First-principles data

- K2GeBr4 [C2/m], -1% biaxial strain in the (001) plane: HSE calculated minimum direct energy gap 3.418 eV
- Al2ZrO5 [Cmcm], -1% biaxial strain in the (001) plane: rev-vdW-DF2 calculated minimum direct energy gap 4.927 eV